| Compound | System | Functional | Remark | Result |
|---|---|---|---|---|
| O vacancy at the 180° domain boundary on the (110) plane in polar Pca2₁ HfO2 | with the tetragonal pattern reversed and the polar layers in register, charge +2, defect at (0.25, 0.75, 0.25) of the non-polar parent's cell, 3-fold O site, one defect per 73 Å² of wall | LDA on r²SCAN+rVV10 geometries | not checked against measurements; uncorrected for its images' field, which can attract the wall | trapping energy of the defect at the domain wall, positive if attractive 0.855 eV; defect energy offset between the two domains, magnitude 0.000 eV |
| Si(001) with an overlayer of SiO2 (model 2) | O atom (bonded to 2 Si at 1.59 to 1.77 Å with an angle of 157°; 3.6 Å from the defect's centre; 1.9 Å into the amorphous SiO2 from the interface) at an O dangling bond (backed by one Si) (charge -1; 2.6 Å into the amorphous SiO2 from the interface) in a stack | r²SCAN ΔSCF on HSE06 geometries | atoms' shifts narrowly missed their lab check; one small model of the interface | O 1s CLS vs. mean BE inside defect-free a-SiO2 -2.28 eV |